Crystal & Space group & Functional & Total magnetic moment per atom [μB/atom] \\
\hline
trigonal calcium magnesium bromide CaMg2Br6 & P-31m & r²SCAN+rVV10 & 0.00 \\
MgNbN2 & P63/mmc & DFT (r2SCAN) & 0.00 \\